DFT results

When the (10-10) surface of CaPdTeO6 (space group P-31c) (ending in Pd (out of PdTe) over half a plane of O, half a plane of O, Te (out of PdTe) and Ca2O4, from the bulk band edges) is calculated with r²SCAN, the ionization potential is 6.66 eV.

We ran r²SCAN on the (110) orthorhombic Rb2Co3S4 surface (space group Ibam, no. 72) (Rb-terminated, with 2 S beneath, from the bulk band edges) and found that its ionization potential is 4.07 eV.

We ran HSE06 on the (10-1) monoclinic Ba3Si4P6 surface (space group P2_1/m, no. 11) (terminated by a half layer of Ba, with Si beneath, from the bulk band edges) and found that its ionization potential is 2.94 eV.

We ran HSE06 on the (100) orthorhombic Bi2WO6 surface (space group Aea2, no. 41) (terminated by a half layer of O, with O, Bi, W, Bi, O and 4 O beneath, from the bulk band edges) and found that its ionization potential is 7.55 eV.

When the (001) orthorhombic BaLaAgS3 surface (space group Cmcm, no. 63) (terminated by a half layer of BaAgS, with S beneath, from the bulk band edges) is calculated with HSE06, the ionization potential is 5.33 eV.

We ran HSE06 on the (100) cubic Ag4(SO4)Te surface (space group P2_13, no. 198) (terminated by 2 O, with Ag beneath, from the bulk band edges) and found that its ionization potential is 6.86 eV.

We ran HSE06 on the (10-1) monoclinic SrTeO3 surface (space group P2_1/c, no. 14) (O-terminated, with O and O beneath, from the bulk band edges) and found that its ionization potential is 7.05 eV.

When the (001) monoclinic Li2CuO2 surface (space group C2/m, no. 12) (Li-terminated, with O beneath, from the bulk band edges) is calculated with HSE06, the ionization potential is 4.21 eV.

We ran HSE06 on the (001) surface of LaTa3O9 (space group C2/m) (ending in La2O3 over 6 O, from the bulk band edges) and found that its ionization potential is 5.36 eV.

When the (110) surface of ZrAuIn (space group F-43m) (ending in ZrAuIn over ZrAuIn, from the bulk band edges) is calculated with r²SCAN, the ionization potential is 4.58 eV.

When the (101) surface of β-VO(SO4) (O-terminated, with V beneath, from the bulk band edges) is calculated with r2SCAN+U, the ionization potential is 7.73 eV.

We ran HSE06 on the (101) orthorhombic MgInBr3 surface (space group Pnma, no. 62) (In-terminated, with Br, In, 2 Br and Mg beneath, from the bulk band edges) and found that its ionization potential is 5.10 eV.

When the (011) surface of orthorhombic Al2(B3O7)(OH) (space group Pnma, no. 62) (Al-terminated, with H beneath, from the bulk band edges) is calculated with HSE06, the ionization potential is 9.59 eV.

When the (001) orthorhombic BaBi2S4 surface (space group Cmcm, no. 63) (BaS-terminated, with S beneath, from the bulk band edges) is calculated with r2SCAN+rVV10, the ionization potential is 4.56 eV.

When the (111) surface of Cu2SO4 (space group Fddd) (ending in Cu over O, from the bulk band edges) is calculated with HSE06, the ionization potential is 6.02 eV.

When the (10-11) trigonal SrCa2P2 surface (space group P-3m1, no. 164) (Ca-terminated, with P beneath, from the bulk band edges) is calculated with r2SCAN+rVV10, the ionization potential is 3.42 eV.

We ran HSE06 on the (21-31) phenacite-type Li2MoO4 surface (Li-terminated, with Li and O beneath, from the bulk band edges) and found that its ionization potential is 8.21 eV.

We ran r²SCAN on the (11-20) rhombohedral Bi6TeO12 surface (space group R-3, no. 148) (Bi-terminated, with O and O beneath, from the bulk band edges) and found that its ionization potential is 5.16 eV.

We ran HSE06 on the (112) surface of LaNbO4 (space group I41/a) (ending in O over 2 O, from the bulk band edges) and found that its ionization potential is 8.09 eV.

We ran HSE06 on the (110) orthorhombic Ti3Sn2O10 surface (space group Cmm2, no. 35) (terminated by 5 O, with Ti2Sn3 beneath, from the bulk band edges) and found that its ionization potential is 8.77 eV.

We ran HSE06 on the (001) tetragonal Ag2CuAsS4 surface (space group I-4, no. 82) (terminated by Cu (out of AgCu), with 2 S beneath, from the bulk band edges) and found that its ionization potential is 5.79 eV.

When the (130) orthorhombic Rb2MnTe2 surface (space group Ibam, no. 72) (Rb-terminated, with a half layer of Te and RbTe beneath, from the bulk band edges) is calculated with HSE06, the ionization potential is 3.80 eV.

We ran r²SCAN on the (001) orthorhombic SrY2O4 surface (space group Pnma, no. 62) (O-terminated, with O and Sr beneath, from the bulk band edges) and found that its ionization potential is 5.62 eV.

We ran HSE06 on the (0001) trigonal BaAg2MgV2O8 surface (space group P-3, no. 147) (terminated by a half layer of Ba, with O beneath, from the bulk band edges) and found that its ionization potential is 5.94 eV.

When the (001) monoclinic Ca2PtRhO6 surface (space group C2/m, no. 12) (CaO-terminated, with O beneath, from the bulk band edges) is calculated with HSE06, the ionization potential is 4.43 eV.

When the (10-10) β-Ge3N4 surface (Ge-terminated, with N beneath, from the bulk band edges) is calculated with r²SCAN, the ionization potential is 6.05 eV.

We ran HSE06 on the (101) tetragonal ZrP2S8 surface (space group P-4n2, no. 118) (terminated by a half layer of S, with P beneath, from the bulk band edges) and found that its ionization potential is 6.63 eV.

We ran r²SCAN on the (010) monoclinic Y2Au5F21 surface (space group P2/c, no. 13) (terminated by 2 F, with 2 F, Au, 2 F, Au2F4 and 2 F beneath, from the bulk band edges) and found that its ionization potential is 10.41 eV.

When the (110) surface of groatite (NaCaMn2(HPO4)2(PO4)) (O-terminated, with O and MnH2O beneath, from the bulk band edges) is calculated with HSE06, the ionization potential is 7.07 eV.

We ran HSE06 on the (100) monoclinic Ag2ZnZr2F14 surface (space group C2/m, no. 12) (terminated by F (out of AgF3), with AgF2 (out of AgF3) and Zr beneath, from the bulk band edges) and found that its ionization potential is 9.38 eV.

We ran r²SCAN on the (001) monoclinic ordered CuAlTe0.5Se1.5 surface (space group C2, no. 5) (Se-terminated, with Al beneath, from the bulk band edges) and found that its ionization potential is 5.43 eV.

When the (01-12) rhombohedral ordered Ga0.5Al0.5BO3 surface (space group R-3, no. 148) (terminated by a half layer of B2O2, with 2 O beneath, from the bulk band edges) is calculated with HSE06, the ionization potential is 9.70 eV.